DFT results

Formula & System & Method & Remark & Result \\
\hline
4H-silicon carbide & defect pair of a vanadium substitutional on Si and a Mg substitutional on Si, 4H polytype, charge +1, spin 1, on the hexagonal site of Si and the quasi-cubic site of Si, about Cs symmetry, nucleus: V with 4 C at 1.82 to 1.97 Å, part of the defect, 3.82 Å from the atom with the most spin & DD-PBE0 on HSE06 geometries & transition-metal guests' couplings missed their lab check & A$_{iso}$(⁵¹V) 2.42 MHz; A$_{dip}$(⁵¹V) (A$_{∥}$ = A$_{iso}$ + 2A_dip) 0.53 MHz \\
the first transition state in the aqueous cleavage of the B-N bond of B(NH2)(OH)-NHB(NH2)2 (a cluster model of boron nitride) by water & 3 further explicit waters, in pure water, associative path; at this point: B-O forms & B3LYP-D4/C-PCM & - & distance between the central B and the leaving N 1.461 Å; imag. freq. (abs. value) 221 cm-1; length of the partially formed B-O bond 1.939 Å; forming bond–leaving group bond angle 106 deg \\